| formula | space group | system | method | hydrolysis energy (forming NH$_{3}$) [eV per H₂O] |
|---|---|---|---|---|
| MgGa$_{2}$N$_{2}$ | R$\bar{3}$m, rhombohedral | anion: N | r²SCAN | -2.74 |